Crystal & Symmetry & System & Method & Remark & Result \\
\hline
YRhBi₂ & C2/m & - & r²SCAN & doubtful: the cells may differ in a second way, such as a distortion that only some of them made, so their differences needn't come from the stated change & lattice parameter a 6.459 Å; lattice constant b 6.446 Å; unit cell dimension c 10.09 Å \\
HfRhSi & Pnma & - & r²SCAN & - & lattice parameter a 6.488 Å; lattice constant b 3.900 Å; unit cell dimension c 7.408 Å \\
VTa₄NbC₆ & P3m1 & Ti_{V} defect, 1 in 4 & r²SCAN & - & lattice parameter a 3.135 Å; unit cell dimension c 15.29 Å; average nearest-neighbor distance at the 6-coordinate dopant site 2.177 Å; per-atom volume change ΔV/V0 0.449 % \\
Pt3Ag3Te8 & R-3m & - & r²SCAN & - & lattice parameter a 8.178 Å; unit cell dimension c 20.02 Å \\
Sc₄SiTe₃ & I4/mmm & - & r²SCAN & - & lattice parameter a 5.770 Å; unit cell dimension c 11.73 Å \\
SrMgPd₂Ga & I4̄m2 & - & r²SCAN & - & lattice parameter a 4.257 Å; unit cell dimension c 11.51 Å; D_calc 6.279 g/cm³; mean nearest-neighbour (NN) spacing 2.747 Å; smallest interatomic separation 2.606 Å \\
Ta₂MoCo₉ & P3̄m1 & - & r²SCAN & - & lattice parameter a 5.069 Å; unit cell dimension c 6.206 Å \\
BaLaPd₂Ga₂ & P3̄m1 & - & PBEsol & - & lattice parameter a 4.498 Å; unit cell dimension c 8.167 Å; D_calc 7.295 g/cm³; mean nearest-neighbour (NN) spacing 2.827 Å; smallest interatomic separation 2.598 Å \\